{"compound": "Ir2BaAs2", "space_group": "No. 154", "method": "r2SCAN+rVV10", "density [g/cm³]": 10.40, "energy above competing phases [meV/atom]": 32, "cohesive energy [eV/atom]": 5.42}
{"compound": "Cs2MgPb", "space_group": "Cmcm", "method": "r2SCAN meta-GGA", "formation energy [eV/atom]": -0.2}